First-principles data

rev-vdW-DF2 predicts that SiH4 on W(110) bearing a (2×1) half layer of O at threefold sites (coverage 0.88 per nm², intact) (remark: at best metastable, as a reacted form is lower in r2SCAN+rVV10) has a min. d(H–W), adsorbate H to surface W of 1.99 Å.